First-principles data

the gas-phase dissociation MoMeCl⁺ → MoCl⁺ + CH3 was studied in ωB97M-V//ωB97X-D3(BJ) (remark: not checked against measurements), where its ΔE of dissociation at 0 K equals 2.34 eV.
the gas-phase dissociation V(NEtMe)2⁺ → V(NEtMe)⁺ (rearranged) + NEtMe was studied in ωB97M-V//ωB97X-D3(BJ) (remark: not checked against measurements), where its ΔE of dissociation at 0 K equals 3.28 eV.
Within ωB97M-V//ωB97X-D3(BJ), the reaction BCl(OH$_2$)⁺(g) → B(OH$_2$)⁺(g) + Cl(g) (remark: not checked against measurements) is found to have a ΔE of dissociation at 0 K of 3.92 eV.
Within ωB97M-V//ωB97X-D3(BJ), the gas-phase dissociation GaMe(hfac)⁺ → Ga(hfac)⁺ + CH3 (hfac: hexafluoroacetylacetonato) (remark: not checked against measurements) is found to have a ΔE of dissociation at 0 K of 3.80 eV.
the gas-phase dissociation Ta(SiMe3)F4⁻ → Ta(SiMe3)F3 + F⁻ was studied in ωB97M-V//ωB97X-D3(BJ) (remark: not checked against measurements), where its ΔE of dissociation at 0 K equals 4.00 eV.
Within ωB97M-V//ωB97X-D3(BJ), the gas-phase dissociation GeCl4(py)⁻ (in loosely held pieces) → GeCl3(py)⁻ (as loosely held pieces) + Cl (py: pyridine) (remark: not checked against measurements) is found to have a ΔE of dissociation at 0 K of 1.79 eV.
Within ωB97M-V//ωB97X-D3(BJ), Sn(CF$_3$)⁻(g) → Sn(g) + CF$_3$⁻(g) (remark: not checked against measurements; an atom's spin-orbit lowering may be too small) is found to have a ΔE of dissociation at 0 K of 2.16 eV.
formation of the GaH(OH)⁻ product ion from gas-phase GaH(OH)$_2$⁻ by OH loss was studied in ωB97M-V//ωB97X-D3(BJ) (remark: not checked against measurements), where its ΔE of dissociation at 0 K equals 3.22 eV.
Within ωB97M-V//ωB97X-D3(BJ), the gas-phase dissociation PH2(SH)⁻ → PH2 + SH⁻ (remark: not checked against measurements) is found to have a ΔE of dissociation at 0 K of 0.59 eV.
the gas-phase dissociation HNMe2⁺ → CH2NHMe + H⁺ (parent molecule: dimethylamine) was studied in ωB97M-V//ωB97X-D3(BJ) (remark: not checked against measurements), where its ΔE of dissociation at 0 K equals 9.13 eV.
Within ωB97M-V//ωB97X-D3(BJ), the SnF + OH⁺ product channel in the gas-phase dissociation of SnF(OH)⁺ (remark: not checked against measurements) is found to have a ΔE of dissociation at 0 K of 6.85 eV.
Within ωB97M-V//ωB97X-D3(BJ), the dissociation of AsH(OH)⁻ into As(OH) and H⁻ in the gas phase (remark: not checked against measurements) is found to have a ΔE of dissociation at 0 K of 2.98 eV.
Within ωB97M-V//ωB97X-D3(BJ), the gas-phase dissociation MoCp2(OH)2⁺ → MoCp(OH)2 + Cp⁺ (remark: not checked against measurements; a ground state's spin is unsure) is found to have a ΔE of dissociation at 0 K of 4.47 eV.
Within ωB97M-V//ωB97X-D3(BJ), the fragmentation pathway [AlOCl]⁺ → AlCl + [O]⁺ (gas phase) (remark: not checked against measurements) is found to have a ΔE of dissociation at 0 K of 8.11 eV.
Within ωB97M-V//ωB97X-D3(BJ), the fragmentation pathway [MoO$_2$S]⁺ → MoOS + [O]⁺ (gas phase) (remark: not checked against measurements) is found to have a ΔE of dissociation at 0 K of 9.89 eV.
Within ωB97M-V//ωB97X-D3(BJ), the gas-phase dissociation Rh(Me-amd)(C2H4)⁺ → Rh(C2H4)⁺ + Me-amd (Me-amd: N,N'-dimethylacetamidinato) (remark: not checked against measurements) is found to have a ΔE of dissociation at 0 K of 3.59 eV.